Si vacancy (V_Si) near the interface of SiO2 with the polar basal faces of 4H-SiC, SiC side of interface 2 between C-face 4H-SiC(000-1) and SiO2, depth 6.4 Å, site with bonds to 4 C
functional: HSE06 hybrid DFT
remark: one site in one model; a metastable level; the defect moves or rebonds away from this site; a broken-symmetry spin state; this method missed its lab check; includes rebonding
vertical level above valence band of 4H-SiC (charge 0 to -1): 3.15 eV
relaxation energy after the vertical transition (charge 0 to -1): 1.06 eV
vertical level above valence band of 4H-SiC (charge -1 to 0): 1.05 eV
relaxation energy after the vertical transition (charge -1 to 0): 1.04 eV
mass-weighted displacement ΔQ between the charge states (0/-1): 9.6 amu^½ Å